At the r2SCAN level, MgCdSiGeO6 in R3, No. 146 shows a heat of formation of -2.2 eV atom⁻¹.

At the PBE level, WC-type NbN in P-6m2 (+1% biaxial strain in the (0001) plane, other dimensions held) shows a mean nearest-neighbour distance of 2.248 Å, a minimum first-shell coordination distance d_min of Nb of 2.248 Å and a maximum distance from Nb to its first-shell neighbors of 2.248 Å.

According to PBE+SOC, a two-dimensional (2D) nanosheet of MoReS4 (in-plane εxx = εyy = +2%) has a work function Φ of 4.5 eV.

According to r2SCAN, IrSi in P213 has a bulk modulus K of 270 GPa.

According to PBEsol, InGa2As2Sb in Imm2 has a bulk modulus K of 57 GPa.

According to PBE, In4PAs3 in Cmm2 (+1.2% biaxial strain in the (100) plane) has a ΔE vs. the undeformed cell of 2.370 meV/atom and a mean biaxial stress (tension positive) of 1.138 GPa.

At the r2SCAN level, TaW2N3 in R32 (+1% biaxial strain in the (0001) plane) shows an atomic volume of 11 Å^3/atom.

According to GFN1-xTB (tight binding), TiMoS3Se in P3m1 (+0.75% biaxial strain in the (0001) plane) (remark: doubtful: it relaxed to a cell whose proportions differ from the given one's by over 8%) has a calculated bandgap energy of 0.0 eV.

According to PET-MAD-S 1.6 (machine-learned potential), cubic perovskite cesium magnesium fluoride has an atomic volume of 15 Å^3/atom.

According to r2SCAN, LaYGa2O6 in I-42m has a heat of formation of -2.9 eV atom⁻¹.

According to PBE, orthorhombic tridymite (silica) in C222_1, No. 20 (+0.75% [100] uniaxial strain) has a maximum distance from Si to its first-shell neighbors of 1.627 Å and an average lateral strain of 0.103 %.

According to RPBE, Li2BiAsF12 in P-1 has an atomic volume of 14 Å^3/atom.

At the MACE-MPA-0+D3(BJ) (machine-learned potential) level, a two-dimensional (2D) nanosheet of indium monoselenide shows a mean in-plane stiffness (2D Young's modulus) of 50.34 N/m.

At the SevenNet-0 (machine-learned potential) level, La3LuO6 in R-3, No. 148 shows a Hill-averaged shear modulus GH of 41.27 GPa, a Young's modulus (Voigt–Reuss–Hill average) of 110.8 GPa, an elastic constant C11 of 190.8 GPa, an elastic constant C12 of 85.83 GPa, an elastic constant C13 of 94.03 GPa and an elastic constant C33 of 139.0 GPa.

At the PBEsol level, CsCl-type RuSi in Pm-3m (+3% biaxial strain in the (110) plane) (remark: without LO-TO splitting) shows a highest optical phonon frequency at Γ of 275 cm-1.

According to optB88-vdW, Mg2OsH6 in Fm-3m, No. 225 (ε_biax = +2% in the (111) plane) has a softest optical mode frequency at q = 0 (negative if unstable) of -206.4 cm-1.

According to PBEsol, LiScF4 in R-3m (+1.5% shear strain between [0001] and [1-100]) (remark: doubtful) has a hole effective mass (harmonic mean over directions) of 2.330 m0.

At the MACE-MPA-0+D3(BJ) (machine-learned potential) level, MoSSe in P6_3mc, No. 186 shows an elastic constant C44 of 12.43 GPa and a Voigt-Reuss-Hill Poisson ratio ν_VRH of 0.264.

At the PBEsol level, cubic barium titanate in Pm-3m, No. 221 (ε_biax = +2% in the (001) plane, all other strains zero) shows a calculated minimum direct energy gap of 1.761 eV. When unstrained BaTiO3 (Pm-3m) is measured, the band gap is 3.41 eV (thermal gap from high-temperature equilibrium conductivity (above 600 C), conductivity minimum vs PO2).

According to rVV10, ScGe2SbS5 in P3m1 has a heat of formation of -0.8 eV atom⁻¹.

At the LDA level, HfVNb2N4 in P2/m, No. 10 (ε_biax = +0.8% in the (100) plane) shows a maximum distance from Hf to its first-shell neighbors of 2.167 Å and an out-of-plane strain normal to (100) of -0.838 %.

According to PBE, chalcopyrite magnesium silicon nitride in I-42d, No. 122 has a lattice parameter along the a axis of 4.628 Å, a c-axis length of 8.082 Å, a density of 3.085 g/cm3, a mean nearest-neighbour distance of 1.850 Å, a minimum first-shell coordination distance d_min of N of 1.764 Å and a maximum distance from N to its first-shell neighbors of 1.764 Å. Experimentally, MgSiN2 (Pna21) has a density of 3.12 g/cm³ (X-ray density, X-ray powder diffraction).

According to PBE, GaAlSeO6 in P-42_1m, No. 113 has an atomic volume of 10 Å^3/atom.

At the PBE level, HgB2TiO6 in R-3, No. 148 (ε_biax = -1.5% in the (0001) plane) shows a ΔE vs. the undeformed cell of 4.072 meV/atom and a mean biaxial stress (tension positive) of -3.950 GPa.

According to LDA, ordered InP0.5As0.5 in P-4m2, No. 115 (-1% [001] uniaxial strain) has an atomic volume of 26 Å^3/atom.

According to r²SCAN+rVV10, BaAl2HfO6 in P4/mmm, No. 123 has an electron effective mass of 0.57 m0.

At the PBEsol level, Cd6As3Bi in R-3m, No. 166 shows a density of 7.128 g/cm3, a mean nearest-neighbour distance of 2.746 Å, a lattice parameter along the a axis of 9.672 Å, a c-axis length of 9.560 Å and a Bi-site bond length averaged over the 6 nearest neighbours of 3.071 Å.

At the GW (G0W0@PBE) level, cubic potassium bismuthide in Fm-3m, No. 225 shows a calculated minimum direct energy gap of 0.675 eV.

At the r2SCAN level, TiRuIrAl in P4mm, No. 99 (+3% uniaxial deformation along [001], cell otherwise fixed) shows a uniaxial stress (+ tensile, − compressive) of 12.01 GPa.

At the PBEsol level, ordered Si2.5Ge0.5N4 in Cc, No. 9 (+6.75% [001]/[010] shear strain) shows a mean nearest-neighbour distance of 1.743 Å, a minimum first-shell coordination distance d_min of Si of 1.714 Å and a maximum distance from Si to its first-shell neighbors of 1.775 Å.

According to MACE-MPA-0 (machine-learned potential), CaZnSeTe in P3m1, No. 156 has an atomic volume of 33 Å^3/atom.

According to r2SCAN, HfZr2GeO8 in Amm2, No. 38 has a density of 7.083 g/cm3, a mean nearest-neighbour distance of 1.957 Å, a lattice parameter along the a axis of 3.581 Å, a b of 6.885 Å, a c-axis length of 10.68 Å and a Ge-site bond length averaged over the 4 nearest neighbours of 1.894 Å.